1. Ta(CH₃)₃Cl* + AlH(CH₃)₂Cl* -> Ta(CH₃)₄Cl* + AlH(CH₃)Cl* on Al-terminated Al₃Ta (110): rev-vdW-DF2 (remark: this method puts whole depositions too far uphill) ΔE_rxn (species adsorbed separately) 0.49 eV
2. conversion of adsorbed WBr₅ and adsorbed SiCl₃ into adsorbed WBr₄ and adsorbed SiBrCl₃ on Si-terminated tetragonal WSi₂(112): r²SCAN+rVV10//rev-vdW-DF2 (remark: this method puts whole depositions too far uphill; the surface itself rearranges) ΔE_rxn (species adsorbed separately) 1.29 eV
3. cyclo[C(CHCH)CH(O)CHCHCHCH]_ads → cyclo[C(CHC)CH(O)CHCHCHCH]_ads + H_ads at the ruthenium (101̄1) surface: rev-vdW-DF2 (remark: not checked against measurements) ΔE_rxn (species adsorbed separately) -0.42 eV
4. the reaction SiC* → C* + Si* on Si-terminated NbSi2(10-12): rev-vdW-DF2 (remark: not checked against measurements) ΔE_rxn (species adsorbed separately) 0.89 eV
5. reaction H₂* + Cl* → HCl* + H* on Ni(111): r²SCAN+rVV10//rev-vdW-DF2 (remark: not checked against measurements) ΔE_rxn (species adsorbed separately) 1.11 eV
6. elementary step SiH* → H* + Si* on the Ni-terminated (100) surface of δ-phase Ni₂Si in the b < a < c axis setting: rev-vdW-DF2 (remark: not checked against measurements; the surface itself rearranges) ΔE_rxn (species adsorbed separately) -0.02 eV
7. a-Si₃N₄ with 4.3 NH₂/nm² and 4.3 NH/nm², reaction [C2H3O2]* + MoO2(acac)2 → acac* + [C2H3O2]MoO2(acac) (MoO2(acac)2 = bis(acetylacetonato)dioxomolybdenum) at a full inhibitor layer of acetic acid (bound by AcOH + NH2* → C2H3O2* + NH3; 4.3 per nm²), simulation cell cross-section 1.16 nm²: optB88-vdW//r²SCAN+rVV10 (remark: not checked against measurements; its edge-sharing tetrahedra may be unusually reactive; one patch of a glass that a learned potential made; the slab has a lower form) reaction energy from the separated reactants to the adsorbed products 0.92 eV, ΔE_rxn (separated reactants → separated products) 0.69 eV
8. clean Mo(110) surface, reaction C7H5O* + H2 → benzaldehyde + H* at a full inhibitor layer of benzaldehyde (bound by benzaldehyde → C7H5O* + ½ H2; 2.0 per nm²), simulation cell cross-section 1.54 nm²: RPBE//r²SCAN+rVV10 (remark: r2SCAN+rVV10 missed its lab check on layers' densities and losses) reaction energy from the separated reactants to the adsorbed products -0.64 eV, ΔE_rxn (separated reactants → separated products) 0.52 eV, reaction energy for desorption of the gaseous product 1.17 eV
9. a-MoO₃ surface (4.1 OH nm⁻²) representing the native oxide of molybdenum, reaction SiMe2(NMe2)2 → SiC6H18N2(H)* (in which the surface's O-H bond parts, with what it took from the surface in brackets; SiMe2(NMe2)2 = bis(dimethylamino)dimethylsilane), simulation cell cross-section 1.46 nm²: HSE06-D3(BJ)//r²SCAN+rVV10 (remark: not checked against measurements; one patch of a glass that a learned potential made) reaction energy from the separated reactants to the adsorbed products -1.71 eV
10. the reaction Al(CH3CH(CH2)CH3)2* + ScI3* → Al(CH3CH(CH2)CH3)2I* + ScI2* on Al/Sc-terminated Al3Sc(111): optB88-vdW//rev-vdW-DF2 (remark: this method puts whole depositions too far uphill; an adsorbate has partly split) ΔE_rxn (species adsorbed separately) 0.89 eV
11. the reaction Al(CH3CH(CH2)CH3)(CH3CH(CH3)O)* → Al(CH3CH(CH3)O)* + CH3CH(CH2)CH3* on Al-terminated γ-TiAl(110): r²SCAN+rVV10//rev-vdW-DF2 (remark: this method puts whole depositions too far uphill; the slab's lower magnetic state isn't used) ΔE_rxn (species adsorbed separately) 0.99 eV
12. a-HfO₂ with a surface OH coverage of 6.7 per nm², reaction [C5H7O2]* + Hf(MeCp)2Me(OMe) → Me* + [C5H7O2]Hf(MeCp)2(OMe)* (Hf(MeCp)2Me(OMe) = methoxo(methyl)bis(methylcyclopentadienyl)hafnium) at a full inhibitor layer of acetylacetone (enol) (bound by Hacac + OH* → C5H7O2* + H2O; 3.3 per nm²), less one molecule per cell,, simulation cell cross-section 1.19 nm²: ωB97M-V//r²SCAN+rVV10 (remark: not checked against measurements; a product has no bond to the surface, and might desorb; one patch of a glass that a learned potential made) reaction energy from the separated reactants to the adsorbed products 0.24 eV
13. bare (0001) surface of α-Al₂O₃, etch step *AlF2 + HF(g) → *AlF2-F + H (on 1 O) (HF splitting its H-F bond; once the site has reacted with 2 HF), 1.37 nm^2 surface supercell: RPBE//r²SCAN+rVV10 (remark: not checked against measurements) ΔE from the separated reactants to the product -2.92 eV
14. otherwise clean Si(001)-(2×1) with one C substituent in the nearest equivalent top site unbonded to the site, reaction SiH3* → SiH2* + H* (decomposition of an adsorbed fragment; the group's H moves to a surface Si atom that is three or more bonds from its site, and its Si atom bonds to a surface Si atom that is bonded to its site) at the two atoms of one dimer (Si-SiH3 and Si-H), periodic surface cell, 2.36 nm²: RPBE//r²SCAN+rVV10 (remark: not checked against measurements; a bare dimer is flat rather than buckled in some state) reaction energy for forming the product at the most favourable site found -0.61 eV
15. c-C5H5(a) → c-[CCHCHCHCH](a) + H(a) on W(110): RPBE//rev-vdW-DF2 (remark: not checked against measurements) ΔE_rxn (species adsorbed separately) -0.27 eV
16. reaction Ta(cyclo[CCHCHCHCH])(Cp)* → Ta(Cp)* + cyclo[CCHCHCHCH]* on Si-terminated TaSi2(10-12): r²SCAN+rVV10//rev-vdW-DF2 (remark: this method puts whole depositions too far uphill) ΔE_rxn (species adsorbed separately) -0.45 eV
17. Si(100)(2×1)-H, one H atop each dimer atom, etch step (*Si)2Si(OH)2 + H2O2(g) → (*Si)Si(OH)3 + *Si(OH) (H2O2 breaking the Si-Si back bond; once the site has reacted with 1 H2O), 1.18 nm^2 surface supercell: r²SCAN+rVV10 (remark: not checked against measurements) ΔE from the separated reactants to the product -4.99 eV
18. transformation of surface-bound Cp into surface-bound CHCHCHCHCH on Co(0001): optB88-vdW//rev-vdW-DF2 (remark: not checked against measurements) ΔE_rxn (species adsorbed separately) 0.36 eV
19. Al(CH₃CH(CH₂)CH₃)F(ad) dissociation to AlF(ad) + CH₃CH(CH₂)CH₃(ad) over RuAl(100) with Al termination: RPBE//rev-vdW-DF2 (remark: this method puts whole depositions too far uphill) ΔE_rxn (species adsorbed separately) 0.38 eV
20. reaction Ni(iPr-amd)2* → Ni(CH3CH(CH3)NC(CH2)NCH(CH3)CH3)(iPr-amd)* + H* on Ni/Si-terminated NiSi(111), iPr-amd: N,N'-diisopropylacetamidinate: optB88-vdW//rev-vdW-DF2 (remark: this method puts whole depositions too far uphill) ΔE_rxn (species adsorbed separately) -1.11 eV
21. Al(CH₃)₃(ads) → Al(CH₃)₂(ads) + CH₃(ads) on Al-terminated theta-CuAl₂(001): optB88-vdW//rev-vdW-DF2 (remark: this method puts whole depositions too far uphill) ΔE_rxn (species adsorbed separately) -0.02 eV
22. α-cristobalite SiO₂(101) surface with 4.9 single silanol groups/nm², reaction O-InMe2* + NH2 → O-InMe(CH2)* + NH3 (hydrogen abstraction by a radical; following O-H* + InMe3 → O-InMe2* + CH4; the grafted In is bonded to one O and one OH of the surface), slab area 1.63 nm² per cell: RPBE//r²SCAN+rVV10 (remark: not checked against measurements) ΔE_rxn (separated reactants → separated products) -0.26 eV, pre-desorption reaction energy E_rxn (vs. separated reactants) -0.18 eV, ΔE for desorption of the volatile product -0.07 eV
23. reaction CpH* → (Cp)* + H* on Mo/N-terminated β-Mo2N(001): optB88-vdW//rev-vdW-DF2 (remark: not checked against measurements) ΔE_rxn (species adsorbed separately) 0.15 eV
24. Cu₂O(100) model of the Cu native oxide, with 5.6 bridging OH sites per nm², reaction O-H* + MoCl5 → O-MoCl4* + HCl at a full inhibitor layer of acetylacetone (enol) (bound by Hacac + OH* → C5H7O2* + H2O; 2.8 per nm²), less one molecule per cell,, simulation cell cross-section 1.43 nm²: optB88-vdW//r²SCAN+rVV10 (remark: not checked against measurements) ΔE_rxn (separated reactants → separated products) -1.51 eV